According to r2SCAN ΔSCF on r2SCAN+rVV10 geometries, a surface Hf atom (bonded to 6 O, and to N of the adsorbate; 0.9 Å below the adsorbate-free surface's top heavy atom; one of 3 alike) beside the adsorbed product of the step Zr(NMe2)4 → Zr(NMe2)3* + NMe2* on clean m-HfO2(-111) (surface coverage 0.76 nm⁻²) (remark: its lab check passed, but had no case like this; its calibration, in a metal, may not carry over; the product may have lower forms; less sure for a transition metal in a compound) has a Hf 4f7/2 BE (vs. E_vac of the adsorbate-free surface, one-point calibration to experiment) of 21.53 eV.